CHGNet 0.3.0 (machine-learned potential) gives pyrite-type PdSb2 (-3% [110] uniaxial strain) a strain energy Es of 1.101 meV/atom and a σ (uniaxial, tension positive) of -0.487 GPa.
MACE-MPA-0 (machine-learned potential) predicts that an ultrathin sheet of SnCuO2 (uniaxially strained in-plane by +2.4%, normal to a shortest lattice vector, remaining dimensions unchanged) has a strain energy Es of 3.137 meV/atom and a uniaxial stress (tension positive) of 1.098 N/m.
PET-OMat-S (machine-learned potential) predicts that AuCuSn2 (space group P3m1) (-1% [0001] uniaxial strain) has a strain energy Es of 0.669 meV/atom and a σ (uniaxial, tension positive) of -1.013 GPa.
PBE predicts that Mn4ZnO8 (space group C2/m) ((001) biaxial strain, ε = +1.6%) (remark: doubtful) has a strain energy Es of 4.762 meV/atom.